PET-OMat-S+D3(BJ) (machine-learned potential) gives SrH4O3 (space group Pmc2_1) ((100) in-plane biaxial strain of +1.6%) a volume of 9.5 Å³/atom.
rev-vdW-DF2 predicts that NbMoS4 (space group P-6m2) has a volume of 18.8 Å³/atom.